With HSE06 on r2SCAN geometries, we obtain for an O atom (bonded to 4 Zn; 3.19 Å from the defect) at interstitial H (charge -1; as a hydroxyl; nearest metals Zn at 2.2 Å, In at 2.4 Å, Zn at 2.5 Å, In at 2.6 Å and Zn at 2.6 Å) in amorphous In-Zn oxide (In:Zn = 1:3) (remark: such values missed their lab check; a learned potential made the glass; it may ionize in a larger cell; metals trap two of the electrons, and in HSE06 such forms are almost never as stable as charge +1; includes a lasting rearrangement of the glass) a quadrupole coupling C_Q of ¹⁷O of 4.06 MHz.
With LAK on r2SCAN geometries, we obtain for an O atom (bonded to 4 In; 3.86 Å from the defect) at interstitial H (charge -1; as a hydroxyl; nearest metals In at 2.6 Å, In at 2.6 Å, In at 2.6 Å, In at 2.8 Å and In at 3.1 Å) in amorphous indium-gallium oxide (3:1 In:Ga) (remark: such values missed their lab check; a learned potential made the glass; it may ionize in a larger cell; metals trap two of the electrons, and in HSE06 such forms are almost never as stable as charge +1; includes a lasting rearrangement of the glass) a quadrupole coupling C_Q of ¹⁷O of 1.55 MHz.
With LAK on r2SCAN geometries, we obtain for an O atom (bonded to 3 In and 1 Ga; 2.71 Å from the defect) at interstitial H (charge -1; as H on metal; nearest metals In at 1.9 Å, In at 2.0 Å, In at 2.4 Å, Ga at 2.7 Å and Ga at 3.2 Å) in amorphous indium-gallium oxide (2:1 In:Ga) (remark: such values missed their lab check; a learned potential made the glass; usually not the lowest form at this charge) a quadrupole coupling C_Q of ¹⁷O of -3.18 MHz.
Calculations on an O atom (bonded to 2 In, 1 Ga and 1 Zn; 3.43 Å from the defect) at an O vacancy holding two H (charge 0; as two H on metals; the missing O was bonded to 1 In, 1 Ga and 2 Zn; nearest metals Ga at 1.9 Å, Zn at 2.1 Å, Zn at 3.1 Å, In at 3.3 Å and In at 3.4 Å) in InGaZnO4 quenched into the amorphous state at 270 K ps⁻¹ with HSE06 on r2SCAN geometries (remark: such values missed their lab check; a learned potential made the glass; includes a lasting rearrangement of the glass) yield a quadrupole coupling C_Q of ¹⁷O of 3.02 MHz.